| crystal | space group | case | theory | remark | work function [eV] |
|---|---|---|---|---|---|
| (110) MoRhPt surface | No. 107 | film thickness 7.7 Å | r2SCAN+SOC | - | 4.85 |
| LaZnAs2 | - | (100) slab, roughly 8 angstroms thick, using the ordered phase's crystallographic axes, outermost zinc atoms replaced by magnesium | GGA-PBEsol | - | 3.71 |
| V5Se2S2 | C2/m | (001) surface, 12.9 Å film | GGA-PBEsol | - | 3.68 |
| (010) Pd4AuSn surface | No. 12 | film thickness 7.9 Å | r²SCAN | - | 4.73 |
| Bi2SbGaTe6 | - | As substituting for Te (site 5 of 6) in a sheet, 1 in 12 | HSE | - | 5.40 |
| ScAsTe | - | (010) slab, approximately 8 Å thick, indexed in the unit cell of the ordered structure | GGA-PBEsol | - | 4.43 |
| (11-20) InSnSb surface | No. 156 | film thickness 4.3 Å | r2SCAN+SOC | - | 4.29 |
| (100) Pd4Au2Cu5 surface | No. 12 | film thickness 12.8 Å | LDA | - | 4.91 |
| (100) eta-AuSn4 surface | No. 68 | film thickness 9.8 Å | GGA-PBEsol | - | 4.30 |
| Ti5O2 | - | (001) film, about 8 Å thick | GGA-PBEsol | - | 3.12 |
| (110) TaNiAl2 surface | No. 123 | film thickness 6.0 Å | GGA-PBEsol | - | 4.51 |
| (110) HgTl surface | No. 221 | film thickness 5.3 Å | optB86b-vdW | - | 4.00 |
| (110) ZrSi2-type hafnium digermanide surface | - | film thickness 3.7 Å | HSE | - | 3.58 |
| (101) Sc5Co4Cu surface | No. 123 | film thickness 12.0 Å | GGA-PBEsol | - | 3.62 |
| Ni5Ge | - | (100) film, about 11 Å thick, with Pt for the outermost Ni | HISS | doubtful | 4.94 |
| (110) TiRu2Ge surface | No. 225 | film thickness 8.5 Å | TASK | - | 3.89 |